DFT results

- Mn₃Ni (P6₃/mmc, No. 194): DFT (LDA) (remark: doubtful: it includes the strain energy of another functional's geometry) formation enthalpy -0.1 eV per atom
- NbMoSi (P6̄2m, No. 189), (101̄0) surface, 11.9 Å thick film: TASK WF 3.9 eV
- RuCu2Al6 (P-3m1): PET-MAD-S 1.6 (machine-learned potential) formation enthalpy -0.3 eV per atom
- Nb₂PdAl₃ (P6₃/mmc, No. 194), (101̄0) surface, 13.5 Å thick film: vdW-DF-C09 (remark: doubtful: it includes the strain energy of another functional's geometry) specific surface energy 2.5 J/m^2
- TlCuBiCl₆ (C2, No. 5), (100) surface, 13.8 Å thick film: DFT (r2SCAN) EA 6.1 eV
- Na3CaYS4 (P-43m): DFT-PBEsol formation enthalpy -1.3 eV per atom
- TaIrCoAl (R3m, No. 160), neutral H interstitial (Hᵢ), periodic cell with 32 atoms: DFT-PBEsol (remark: doubtful: the moment doesn't fit the electron count, so bands are partly filled on this k-mesh) cell spin magnetic moment 0.778 μ_B, largest single-site spin moment (m_max) 1.282 μ_B
- Zr₄CuC₂N (R3̄m, No. 166), (112̄0) surface, 4.9 Å thick film: DFT (LDA) (remark: doubtful: it includes the strain energy of another functional's geometry) specific surface energy 2.8 J/m^2
- SnSi₂O₆ (C222, No. 21): DFT (r2SCAN) mean atomic volume 16 Å³/atom
- MgHf₂Ir₃ (P4/mmm, No. 123), (110) surface, 8.9 Å thick film: r2SCAN+rVV10 specific surface energy 2.2 J/m^2
- Ti₄NiZn (P4/mmm, No. 123): r2SCAN+rVV10 average DOS within approximately ±0.2 eV of the Fermi level 0.725 states/eV per atom
- Al₈C₃N₄ (R3̄m, No. 166), Al-site Ta (Ta_Al) (next to 3 C), 1 out of 24: hybrid DFT (HSE06) average DOS within approximately ±0.4 eV of the Fermi level 0.102 states/eV per atom
- WRu₃Ge₄ (R3, No. 146), neutral Ru vacancy (V_Ru), 32-atom host supercell, chemical potentials taken from the elemental phases: AM05 (remark: doubtful: it includes the strain energy of another functional's geometry) ΔEf 1.1 eV
- Cd4SnSe5 (I4/mmm), (100) surface, 8.0 Å film: DFT-PBEsol E_vac − E_VBM 5.2 eV
- ScAlN2 (Pm), Si substituting for Al (site 3 of 4), 1 in 8: hybrid DFT (HSE06) calculated widest DOS gap near the Fermi level EF 3.288 eV, calculated HOMO-LUMO energy gap ΔEHL 0.000 eV
- ZrTaAg (P4/nmm, No. 129), (100) surface, 8.5 Å thick film: hybrid DFT (HSE06) (remark: doubtful: it includes the strain energy of another functional's geometry) specific surface energy 1.9 J/m^2
- MoSi2-type Ti2Pd (I4/mmm), (101) surface, 8.8 Å film: AM05 average DOS within approximately ±0.2 eV of the Fermi level 1.121 states/eV per atom
- Zr₃GeO₈ (I4̄2m, No. 121), Ge-site Li (Li_Ge), 1 out of 4: DFT (r2SCAN) cell spin magnetic moment 3 μ_B, largest single-site spin moment (m_max) 0.479 μ_B
- Fe₅Ir (P4/mmm, No. 123): PET-OMat-S (machine-learned potential) formation enthalpy 0.0 eV per atom
- A15 Ti₃Au, Au-site Si (Si_Au), 1 out of 8: BEEF-vdW energy of substitution -0.7 eV
- Ba₂Ag₃GaAl₄ (C222, No. 21), Ba-site Ca (Ca_Ba), 1 out of 6: PET-OMat-S (machine-learned potential) energy of substitution 0.0 eV
- Fe₃Al₂Si₃ (P1̄, No. 2), Si-site Sn (Sn_Si) (6-fold site), 1 out of 12: SevenNet-l3i5 (machine-learned potential) energy of substitution 1.3 eV
- Sr₂ZnNBi (P2₁/m, No. 11), (010) surface, 8.4 Å thick film: hybrid DFT (HSE06) E_vac − E_VBM 3.8 eV
- CoNi3Cu2 (Pmn21), (100) surface, 7.4 Å film: HSE03 (remark: doubtful: it includes the strain energy of another functional's geometry) specific surface energy 1.8 J/m^2